According to DFT-PBEsol, TaRh2Cu (space group Fm-3m) has a volume of 14.0 Å3/atom.
At the HISS level, Nb3TiCN2 (space group Imm2) shows a calculated band gap of 0.00 eV.
According to MACE-MPA-0+D3(BJ) (machine-learned potential), Al2Ga2GeAs2Se (space group C2) has a volume of 23.1 Å3/atom.
According to evGW@r2SCAN, Bi2P2Te4I3Br (space group Cm) has a calculated band gap of 1.18 eV.
At the DD-r2SCANH level, Br3F (space group Cmc2_1) (at 4 GPa) shows a calculated band gap of 2.91 eV.
According to WC, Au2Ni3AgIn2 (space group C222) (remark: doubtful: it includes the strain energy of another functional's geometry) has an energy relative to the composition-weighted average of AuAg2In and AuNi2In in their I-4m2 forms of 44.57 meV atom⁻¹.
At the DFT-HSE06 level, K3H2F (space group Immm) (at 1.5 GPa) shows a volume of 19.9 Å3/atom.
At the DFT (LDA) level, elpasolite Cs2LiLuCl6 shows a calculated Eg (direct) of 4.995 eV.
At the DFT-r2SCAN level, C14 Be2Mo shows a ρ(300 K) of 24.5 μΩ·cm.
According to DFT-r2SCAN, ordered Sr0.5Ca1.5Cu (space group P4mm) has a volume of 30.1 Å3/atom.
At the DFT-r2SCAN level, TiMo3C2P2 (space group P3m1) shows a formation enthalpy of -0.51 eV per atom.
According to PET-MAD-S 1.6 (machine-learned potential), ordered AlP0.5As0.5 (space group P3m1) (at 2 GPa) has a mean phonon thermal conductivity κph at a temperature of 300 K of 67.32 W/m·K, an in-plane (⊥ c) lattice thermal conductivity at room temperature of 74.41 W/m·K, a c-axis κ_lat at room temperature of 53.14 W/m·K and an isotropic average of the lattice thermal conductivity tensor at room temperature in the absence of isotopic disorder of 67.32 W/m·K.
At the DFT-PBEsol level, ordered MgTe0.75S0.25 (space group Cm) shows a calculated band gap of 1.82 eV.
According to DFT-r2SCAN, Cd4SSe3 (space group Pm) has a mean Cd–neighbor distance (4 nearest neighbors) of 2.629 Å.
At the HISS level, PbSiCSn (space group P3m1) shows a lowest optical phonon frequency at Γ (imaginary shown as negative) of 30.51 cm⁻¹.
At the DFT-HSE06 level, Li2BaMg2Ga2 (space group R-3m) (on the lattice of Li2BaMg2Si2) shows a DOS near EF (about ±0.2 eV) of 0.493 states/eV per atom.
According to PET-MAD-S 1.6 (machine-learned potential), Ba2LuPO6 (space group Fm-3m) (+1.6% biaxial strain in the (001) plane, other dimensions held) has a strain energy of 7.381 meV atom⁻¹ and a direction-averaged in-plane stress σip (positive for tension) of 5.666 GPa.
At the MACE-MPA-0 (machine-learned potential) level, Ag2TlBSe4 (space group I-4) shows a formation enthalpy of -0.15 eV per atom.
According to evGW0@r2SCAN, KMg4Sb3 (space group R-3m) (+3% biaxial strain in the (0001) plane, other dimensions held) has a calculated band gap of 1.44 eV.
According to DFT-PBEsol, CsRbLi4Sb2 (space group Pmm2) has a VRH shear modulus G of 10.66 GPa, a Young's modulus E in the Hill approximation of 26.48 GPa, a Hill-averaged Poisson ratio of 0.242, a polycrystalline longitudinal elastic wave velocity vl of 3.033 km/s, a vt (polycrystal) of 1.770 km/s and a θD from the mean sound velocity of 188.4 K.
At the DFT-r2SCAN level, AgLaZnIn2 (space group I-4m2) shows a volume of 24.0 Å3/atom.
At the HLE17 level, CaIn2PbCl6 (space group R3) shows a hole effective mass mh* harmonically averaged over directions of 3.905 mₑ.
At the DFT (LDA) level, Zn4SnSiO8 (space group I-4) (remark: doubtful: it includes the strain energy of another functional's geometry) shows an energy relative to the composition-weighted average of Zn2SiO4 and Zn2SnO4 in their I-42d forms of 29.95 meV atom⁻¹.
According to N12-SX, Ru2AlSi (space group Fm-3m) has a calculated band gap of 0.00 eV.
At the MACE-MPA-0 (machine-learned potential) level, Sc2InAlN4 (space group Pm) (remark: without LO-TO splitting) shows a highest optical phonon frequency at Γ of 603 cm⁻¹.
According to DFT-HSE06, SrAcGaO4 (space group I4mm) has a calculated band gap of 4.89 eV.
At the DFT-PBEsol level, Y3Sc2Ga2N7 (space group R-3m) shows a bulk elastic modulus of 190 GPa.
According to AM05, W2AlC (space group P63/mmc) (-2.25% biaxial strain in the (10-10) plane) has a DOS near EF (about ±0.2 eV) of 0.547 states/eV per atom, a strain energy of 18.37 meV atom⁻¹ and a direction-averaged in-plane stress σip (positive for tension) of -10.29 GPa.
At the DFT-PBEsol level, TiNbMg (space group Imm2) shows a volume of 18.0 Å3/atom.
At the HSE03 level, MgCdSeS (space group Pmm2) (-0.75% biaxial strain in the (001) plane) shows a calculated Eg (direct) of 1.792 eV, a strain energy of 1.015 meV atom⁻¹ and a direction-averaged in-plane stress σip (positive for tension) of -1.067 GPa.
According to DFT-PBEsol, YTaSb (space group P4/nmm) has a volume of 22.5 Å3/atom.
At the DFT-HSE06 level, CaRh2GaSi (space group I4mm) (remark: without LO-TO splitting) shows a highest optical phonon frequency at Γ of 374 cm⁻¹.